First-principles data

## RbCdInI$_6$ (P312)
MACE-MPA-0+D3(BJ) (machine-learned potential) results
remark: doubtful: it relaxed to a cell whose proportions differ from the given one's by over 8%
incompressibility: 14 GPa